Computed values

Q: What does ωB97X-D3(BJ) give for the product complex of the gas-phase protolysis Rh(MeCp)(chd) + HI → Rh(chd)I + MeCpH (singlet; MeCpH: 1-methylcyclopentadiene, chd: 1,3-cyclohexadiene)?
A: The H-C bond distance (bond that forms during the reaction) is 1.10 Å and the Mayer bond order (MBO) of the H–C bond created during the reaction is 0.94.

Task: estimate the ωB97X-D3(BJ) result for the transition state of the gas-phase protolysis Ga(C2H5)3 + CH3C(O)OH → Ga(CH3C(O)O)(C2H5)2 + C2H6 (singlet path).
Answer: length of the developing hydrogen–carbon bond 1.45 Å and MBO(H···C) for the bond being formed 0.40

Task: estimate the ωB97X-D3(BJ) result for the W(CH3)5(NH2)···NH3 precursor complex on the gas-phase protolysis pathway to W(CH3)4(NH2)2 + CH4 (multiplicity = 1).
Answer: H-C bond distance (bond that forms during the reaction) 2.59 Å and Mayer bond order (MBO) of the H–C bond created during the reaction 0.00

Task: estimate the ωB97X-D3(BJ) result for the reactant complex of the gas-phase protolysis ScCp2Cl + N2H4 → Sc(NH2NH)CpCl + CpH (multiplicity = 1).
Answer: H-C bond distance (bond that forms during the reaction) 2.69 Å and Mayer bond order (MBO) of the H–C bond created during the reaction 0.00

Q: What does ωB97X-D3(BJ) give for the transition state of the gas-phase protolysis TaH3Cp2 + HCOOH → TaH3(HCOO)Cp + CpH (singlet path)?
A: The length of the developing hydrogen–carbon bond is 1.33 Å and the MBO(H···C) for the bond being formed is 0.51.

Q: What does ωB97X-D3(BJ) give for an intermediate of the gas-phase protolysis RuCp2 + PH3 → Ru(PH2)Cp + CpH (singlet, whose only reacting bonds are the old Ru-C and the new Ru-P, off the path)?
A: The H-C bond distance (bond that forms during the reaction) is 2.45 Å and the Mayer bond order (MBO) of the H–C bond created during the reaction is 0.00.

Q: What does ωB97X-D3(BJ) give for the Ti(CH3)Cl3···(CH3)3CNH2 reactant complex on the gas-phase protonolysis pathway to Ti((CH3)3CNH)Cl3 + CH4 (multiplicity = 1)?
A: The H-C bond distance (bond that forms during the reaction) is 2.54 Å and the Mayer bond order (MBO) of the H–C bond created during the reaction is 0.00.

Task: estimate the ωB97X-D3(BJ) result for the Pt(CH3)(OH)(CO)2···H2O precursor complex on the gas-phase protolysis pathway to Pt(OH)2(CO)2 + CH4 (multiplicity = 1).
Answer: H-C bond distance (bond that forms during the reaction) 4.16 Å and Mayer bond order (MBO) of the H–C bond created during the reaction 0.00

Q: What does ωB97X-D3(BJ) give for the Al(CH3)2Cl···PH3 precursor complex on the gas-phase protolysis pathway to Al(CH3)(PH2)Cl + CH4 (multiplicity = 1)?
A: The H-C bond distance (bond that forms during the reaction) is 3.90 Å and the Mayer bond order (MBO) of the H–C bond created during the reaction is 0.00.

Task: estimate the ωB97X-D3(BJ) result for the Ga(CH3)2(OH)···H2O precursor complex on the gas-phase protolysis pathway to Ga(CH3)(OH)2 + CH4 (multiplicity = 1).
Answer: H-C bond distance (bond that forms during the reaction) 3.11 Å and Mayer bond order (MBO) of the H–C bond created during the reaction 0.00

Q: What does ωB97X-D3(BJ) give for the In(CH3)3···(CH3)3CNH2 reactant complex on the gas-phase protonolysis pathway to In((CH3)3CNH)(CH3)2 + CH4 (multiplicity = 1)?
A: The H-C bond distance (bond that forms during the reaction) is 3.06 Å and the Mayer bond order (MBO) of the H–C bond created during the reaction is 0.00.

Q: What does ωB97X-D3(BJ) give for the reactant complex of the gas-phase protolysis Sn(CH3O)3(CH3) + CH3OH → Sn(CH3O)4 + CH4 (singlet)?
A: The H-C bond distance (bond that forms during the reaction) is 3.58 Å and the Mayer bond order (MBO) of the H–C bond created during the reaction is 0.00.